Computed values

* gas-phase ion-pair formation e⁻ + Mo(MeCp)(CO)2(NO) → Mo(CO)2(NO)⁺ + MeCp⁻ + e⁻: PBE0-D3(BJ)//ωB97X-D3(BJ) (remark: not checked against measurements) thermodynamic threshold energy at 0 K 10.15 eV